1. As3Ga2In (100) (#44), 6.1 Å slab: PBEsol electron affinity 4.8 eV
2. rutile SnO2 (P42/mnm), (001) surface, 6.4 Å film: PBEsol electron affinity 6.1 eV [measured: SnO2 (P42/mnm): electron affinity 4.8 eV]
3. BiSbSeTe2 (#160), freestanding sheet, thickness of 3 layers: PBE+D3(BJ) (remark: doubtful) electron affinity 4.5 eV
4. β-NaFeO2-type magnesium silicon nitride (010), 9.7 Å slab: PBE electron affinity 2.6 eV
5. β-tin nitride (0001) (#176), 6.9 Å slab: PBE electron affinity 5.1 eV
6. ferruccite (NaBF4) (Cmcm), (001) surface, 6.9 Å film: PBE electron affinity 1.7 eV
7. HfZrO4 (HZO) (#11), (010) slab, 5.4 Å slab: PBEsol electron affinity 2.8 eV
8. Al2AsP (P3m1), (11-20) surface, 7.8 Å film: PBE electron affinity 4.0 eV
9. CdIn2Se4 (cadmium indium selenide) (#121), (101) slab, 10.4 Å slab: PBE+D3 electron affinity 4.6 eV
10. LiOH (lithium hydroxide), freestanding sheet: HSE06@PBE electron affinity 1.0 eV
11. alpha-cadmium sulphate (100), 6.5 Å slab: PBEsol electron affinity 4.6 eV
12. Hg3SSeTe (11-20) (#156), 4.5 Å slab: PBEsol electron affinity 4.0 eV
13. MoSe2 (molybdenum diselenide), freestanding sheet: PBEsol electron affinity 3.8 eV
14. low cristobalite (silica), (001) slab, 7.0 Å slab: WC electron affinity 4.4 eV [measured: SiO2 (phase not stated): electron affinity 0.9 eV]
15. CdS2Zn (11-20) (#156), 7.9 Å slab: LDA electron affinity 4.4 eV
16. chalcopyrite zinc tin phosphide (110) (#122), 7.9 Å slab: vdW-DF-cx electron affinity 4.4 eV [measured: ZnSnP2 (chalcopyrite, I-42d): electron affinity 4.25 eV]
17. Ga3P3H2 (R3m), sheet, 1 layer: r2SCAN+D3(BJ) (remark: doubtful) electron affinity 1.9 eV
18. akimotoite (magnesium metasilicate) (#148), (0001) slab, 13.7 Å slab: PBEsol+D3 electron affinity 0.8 eV
19. α-PtO2 (P-3m1), sheet, 4 layers: PBEsol electron affinity 5.8 eV
20. ZrO2 (Pca21), (100) surface, 5.3 Å film: HSE06@PBE (remark: doubtful: the cells may differ in a second way, such as a distortion that only some of them made, so their differences needn't come from the stated change) electron affinity 2.9 eV [measured: ZrO2 (phase not stated): electron affinity 2.4 eV]
21. K2PdCl6 (potassium hexachloropalladate(IV)) (#225), (111) slab, 23.0 Å slab: HSE06@PBE electron affinity 5.4 eV
22. corundum-type indium(III) oxide (0001) (#167), 7.3 Å slab: PBEsol electron affinity 5.2 eV [measured: In2O3 (Ia-3): electron affinity 4.5 eV]
23. ZrSnS4, sheet: HSE06 electron affinity 6.0 eV
24. ClCs2I (10-10) (#166), 10.1 Å slab: LDA electron affinity 1.9 eV
25. scacchite (manganese chloride), freestanding sheet, 1 monolayer: PBEsol (remark: not the ground state) electron affinity 4.3 eV
26. CdPbSSe (R3m), (11-20) surface, 6.1 Å film: vdW-DF-C09 electron affinity 3.2 eV
27. AgFSeSr (100) (#129), 4.2 Å slab: PBEsol electron affinity 3.4 eV
28. CsAsF6 (cesium hexafluoroarsenate) (#148), (11-20) slab, 11.1 Å slab: PBE electron affinity 3.5 eV
29. As4Ga2In3Sb (100) (#44), 6.4 Å slab: PBE electron affinity 4.3 eV
30. AlBN2, slab model of the (11-20) surface, ~7 Å thick, indexed on the ordered crystal's axes, outermost Al replaced by Sc: optB88-vdW electron affinity 1.7 eV
31. rock-salt lithium fluoride (001), 10.0 Å slab: rSCAN electron affinity 0.5 eV [measured: LiF (Fm-3m): electron affinity 1 eV (nanostructure, 15 nm nanocrystalline film on Si(001), not epitaxial, (e)]
32. HfPt2Se6 (#12), freestanding sheet, thickness of 2 layers: HSE06@PBE electron affinity 4.5 eV